DFT results

RPBE//rev-vdW-DF2 run on Al(CH3CH(CH2)CH3)(dmap) adsorbed on Al-terminated NiAl(100), dmap: 1-dimethylamino-2-propoxide (remark: the same calculation in rev-vdW-DF2 missed its lab check) finished: formation energy (against Al(s), CH4(g), H2O(g), NH3(g) and H2(g)) = 6.94 eV
r²SCAN+rVV10//rev-vdW-DF2 run on SiHCl2 adsorbed on the Si-terminated (110) face of Mo3Si after preadsorption of 3.7 PF3 species per nm², surface cell area 1.35 nm² (remark: the same calculation in rev-vdW-DF2 missed its lab check on clean surfaces) finished: formation energy (against HCl(g), SiH4(g) and H2(g)) = -2.54 eV, change in adsorption energy from the clean surface (positive if weaker) = 0.36 eV
rev-vdW-DF2 run on SiH3SiHSiH3 adsorbed on Si-terminated C54-TiSi2(111) precovered with 5.9 I per nm², 1.36 nm² cell (remark: this method missed its lab check on clean surfaces; the surface itself rearranges; the layer rearranges into a higher form than its reference, and a lower one may exist; the layer has a lower arrangement that the search missed) finished: formation energy (against SiH4(g) and H2(g)) = -0.14 eV, change in adsorption energy from the clean surface (positive if weaker) = 0.60 eV
DFT-r2SCAN run on interstitial hydrogen near the interfaces of a ZrO2/SiO2 bilayer dielectric on Si(001), 1.3 Å into the amorphous SiO2 from interface 1, the upper (001) face of Si against SiO2, bonded to 1 O at charge +1, bonded to 1 Si at charge -1, Fermi level at the VBM of Si, against H2 molecules (remark: one site in one model; not converged with the cell's size; its depth differs with its charge; not checked against measurements) finished: formation energy (charge -1) = 1.45 eV
HISS run on oxygen interstitial close to the amorphous HfO2/amorphous In2O3 interface, located 5.0 Å from interface 2 within a-In2O3, at q = +2 bonded to 2 In + 1 O, at q = -2 bonded to 3 In, EF at the amorphous In2O3 VBM, vs molecular O2 (remark: one site in one model; its depth differs with its charge; not checked against measurements) finished: formation energy (charge +2) = -3.33 eV
RPBE//rev-vdW-DF2 run on SiH2CH3 adsorbed on Ru/Si-terminated CsCl-type RuSi(110) precovered with 6.2 CO per nm², surface cell area 0.97 nm² (remark: the same calculation in rev-vdW-DF2 missed its lab check on clean surfaces) finished: formation energy (against CH4(g), SiH4(g) and H2(g)) = 0.19 eV, change in adsorption energy from the clean surface (positive if weaker) = 0.62 eV
optB88-vdW//rev-vdW-DF2 run on CHC adsorbed on Rh(111) with an C precoverage of 4.0 nm⁻², surface cell area 1.01 nm² (remark: the same calculation in rev-vdW-DF2 missed its lab check on clean surfaces) finished: formation energy (against CH4(g) and H2(g)) = 3.05 eV, change in adsorption energy from the clean surface (positive if weaker) = 0.48 eV
DFT-HSE06 run on indium on the silicon site near the interface of a-SiO2 on a-InGaZnO4, 0.2 Å into the amorphous SiO2 from interface 1, at a site bonded to 4 O, Fermi level at the VBM of amorphous InGaZnO4, against tetragonal In and Si (remark: one site in one model; a charge may be bound only by the small cell; a hybrid's energy for a metal is a doubtful reference; not checked against measurements) finished: formation energy (charge +1) = 6.18 eV
rev-vdW-DF2 run on Ni(CH3N(CH2)CH2CH2N(CH3)CH3)Cl2 surface species on the Al-terminated (10-11) facet of Ni2Al3 (remark: this method missed its lab check) finished: formation energy (against Ni(s), CH4(g), NH3(g), HCl(g) and H2(g)) = 0.36 eV
DFT-r2SCAN run on V_O near the HfO2/Ge(001) interface, 0.4 Å into the amorphous HfO2 from interface 1, the upper (001) face of Ge against HfO2, at a site bonded to 2 Ge + 1 Hf, Fermi level at the VBM of Ge, against O2 molecules (remark: one site in one model; includes a wider rearrangement of the stack; not checked against measurements) finished: formation energy (charge -1) = 4.09 eV
HISS run on a Si vacancy near the interface of Al2O3 on Si(001), 8.6 Å into the Si from interface 2, the lower (001) face of Si against Al2O3, at a site bonded to 4 Si, Fermi level at the VBM of Si, against Si (remark: one site in one model; not checked against measurements) finished: formation energy (charge +1) = 4.32 eV, formation energy (charge -1) = 5.66 eV
DFT-HSE06 run on interstitial H near the Si4O5N2/Si(001) interface, 1.3 Å into the Si from interface 1, bonded to 1 N at charge +1, bonded to 1 Si at charge -1, Fermi level at the VBM of Si, against H2 molecules (remark: one site in one model; not checked against measurements) finished: formation energy (charge -1) = 1.85 eV
rev-vdW-DF2 run on SiH2I adsorbed on the silicon-terminated (112) face of tetragonal MoSi2 already covered with 5.6 iodine atoms per square nanometer, surface cell area 1.24 nm² (remark: this method missed its lab check on clean surfaces; the surface itself rearranges; the layer rearranges into a higher form than its reference, and a lower one may exist; an adsorbed state may be short-lived; the search may have missed a lower arrangement of the layer) finished: formation energy (against SiH4(g), HI(g) and H2(g)) = -0.81 eV, change in adsorption energy from the clean surface (positive if weaker) = 0.90 eV
DFT-r2SCAN run on interstitial O in non-crystalline In-Zn oxide of metal ratio In:Zn = 1:3, mean over sites, EF = E_CBM, vs. ½O2 (remark: a learned potential made the glass; not checked against measurements, and a related check on crystals missed) finished: formation energy (charge -2) = -0.21 eV
optB88-vdW//rev-vdW-DF2 run on adsorbed hydrogen atom on a molybdenum (321) surface already bearing 2.4 acetylacetonate groups per square nanometer, 1.67 nm² cell, acac: acetylacetonate (remark: the same calculation in rev-vdW-DF2 missed its lab check on clean surfaces) finished: formation energy (against H2(g)) = -0.74 eV
DFT-HSE06 run on interstitial H near the HfO2/GaN(0001) interface, 1.3 Å into a-HfO2 from interface 1, Ga-face GaN(0001)/a-HfO2, bonded to 1 O for q = +1, to 2 Hf for q = -1, EF = VBM of GaN, relative to H2 molecules (remark: one site in one model; includes a wider rearrangement of the stack; not converged with the cell's size; not checked against measurements) finished: formation energy (charge -1) = 3.19 eV
rev-vdW-DF2 run on CHOH adsorbed on Ru(0001) precovered with 1.9 chd per nm², 1.59 nm² cell, chd: 1,3-cyclohexadiene (remark: this method missed its lab check on clean surfaces; an adsorbed state may be short-lived) finished: formation energy (against CH4(g), H2O(g) and H2(g)) = 1.25 eV
optB88-vdW//rev-vdW-DF2 run on cyclic C(O)CCCHCHCH adsorbed on the Ir(100) surface (remark: the same calculation in rev-vdW-DF2 missed its lab check) finished: formation energy (against H2O(g), CH4(g) and H2(g)) = 6.25 eV
HISS run on C substituting for Si near the SiO2/4H-SiC interfaces on the (0001) and (000-1) faces, model 3, 0.8 Å into the 4H-SiC from interface 1, the Si face, (0001), of 4H-SiC against SiO2, at a site bonded to 3 C + 1 O, Fermi level at the VBM of 4H-SiC, against graphite and Si (remark: one site in one model; its rebonding leaves an atom further out short of a bond; not checked against measurements) finished: formation energy (charge +2) = 4.84 eV
DFT-HSE06 run on interstitial F near the interface of amorphous Al2O3 on amorphous InGaZn4O7, 0.3 Å into the amorphous Al2O3 from interface 1, bonded to 2 Al at charge +3, bonded to 1 Al + 1 Zn at charge -1, Fermi level at the VBM of amorphous InGaZn4O7, against F2 molecules (remark: one site in one model; includes a wider rearrangement of the stack; the defect moves or rebonds away from this site; not converged with the cell's size; its depth differs with its charge; not checked against measurements) finished: formation energy (charge +3) = -3.12 eV
optB88-vdW//rev-vdW-DF2 run on CCCHC(CF2)O on the (101) face of Al/Cu-terminated θ-CuAl2 (remark: the same calculation in rev-vdW-DF2 missed its lab check) finished: formation energy (against CH4(g), H2O(g), HF(g) and H2(g)) = 7.67 eV
optB88-vdW//rev-vdW-DF2 run on atomic H adsorbed on Si-terminated IrSi(011) (axes b < a < c) precovered with 12.7 H per nm², surface cell area 1.57 nm² (remark: the same calculation in rev-vdW-DF2 missed its lab check on clean surfaces) finished: formation energy (against H2(g)) = -0.19 eV, change in adsorption energy from the clean surface (positive if weaker) = 0.10 eV
r²SCAN+rVV10//rev-vdW-DF2 run on WF adsorbed on the silicon-terminated (112) face of tetragonal WSi2 already covered with 9.6 oxygen atoms per square nanometer, surface cell area 1.24 nm² (remark: the same calculation in rev-vdW-DF2 missed its lab check on clean surfaces; the surface itself rearranges; the layer rearranges into a lower form than its reference; an adsorbed state may be short-lived; the search may have missed a lower arrangement of the layer; may include a further rebuilding of the surface) finished: formation energy (against W(s), HF(g) and H2(g)) = -0.49 eV, change in adsorption energy from the clean surface (positive if weaker) = 0.42 eV
RPBE//rev-vdW-DF2 run on AlH(CH3) adsorbed on Al/Sc-terminated Al3Sc(111) precovered with 8.6 Cl per nm², 1.16 nm² cell (remark: the same calculation in rev-vdW-DF2 missed its lab check on clean surfaces; an adsorbed state may be short-lived) finished: formation energy (against Al(s) and CH4(g)) = 0.36 eV
DFT-r2SCAN run on Ga vacancy near the SiO2 interface on both polar faces of Al0.25Ga0.75N, 5.8 Å into the Al0.25Ga0.75N from interface 1, the metal face, (0001), of Al0.25Ga0.75N against SiO2, at a site bonded to 4 N, Fermi level at the VBM of Al0.25Ga0.75N, against α-Ga (remark: one site in one model; the defect moves or rebonds away from this site; not checked against measurements) finished: formation energy (charge +2) = 7.35 eV
HISS run on O vacancy near the interface of Hf0.5Zr0.5O2/SiO2 on Si(001), 0.1 Å into the amorphous Hf0.5Zr0.5O2 from interface 2, the first interface of SiO2 with Hf0.5Zr0.5O2, at a site bonded to 1 Si + 2 Zr, Fermi level at the VBM of Si, against O2 molecules (remark: one site in one model; not converged with the cell's size; not checked against measurements) finished: formation energy (charge 0) = 5.99 eV, formation energy (charge -1) = 7.51 eV
DFT-HSE06 run on Fe on Si's site near the interface of pseudomorphic Si0.75Ge0.25 on Si(001), 2.1 Å into the Si0.75Ge0.25 from interface 1, at a site bonded to 4 Si, Fermi level at the VBM of Si0.75Ge0.25, against bcc Fe and Si (remark: one site in one model; a hybrid's energy for a metal is a doubtful reference; not checked against measurements) finished: formation energy (charge +1) = 2.66 eV, formation energy (charge 0) = 2.54 eV, formation energy (charge -1) = 2.74 eV, formation energy (charge -2) = 3.62 eV
DFT-HSE06 run on H interstitial near the amorphous Al2O3/bixbyite In2O3(001) interface, 4.9 Å into the amorphous Al2O3 from interface 2, bonded to 1 O at charge +1, bonded to 2 Al at charge -1, Fermi level at the VBM of bixbyite In2O3, against H2 molecules (remark: one site in one model; its depth differs with its charge; not checked against measurements) finished: formation energy (charge -1) = 4.75 eV
RPBE//rev-vdW-DF2 run on NH on Al/Co-terminated CoAl(110) with 6.6 preadsorbed AlCl per nm², surface cell area 0.91 nm² (remark: the same calculation in rev-vdW-DF2 missed its lab check on clean surfaces) finished: formation energy (against NH3(g) and H2(g)) = 0.41 eV, change in adsorption energy from the clean surface (positive if weaker) = 0.38 eV
HISS run on interstitial H near the interface of Al2O3 on Ge(001), 1.8 Å into the amorphous Al2O3 from interface 1, the upper (001) face of Ge against Al2O3, bonded to 1 O at charge +1, bonded to 1 O at charge -1, Fermi level at the VBM of Ge, against H2 molecules (remark: one site in one model; not checked against measurements) finished: formation energy (charge +1) = -1.19 eV
RPBE//rev-vdW-DF2 run on surface-bound P atom on Si-terminated Mo5Si3(110) (remark: the same calculation in rev-vdW-DF2 missed its lab check) finished: formation energy (against PH3(g) and H2(g)) = -0.95 eV
rev-vdW-DF2 run on H* on Si-terminated NiSi2(111) pre-covered with 7.8 H nm⁻², surface cell area 1.15 nm² (remark: this method missed its lab check on clean surfaces) finished: formation energy (against H2(g)) = 0.09 eV, change in adsorption energy from the clean surface (positive if weaker) = 0.37 eV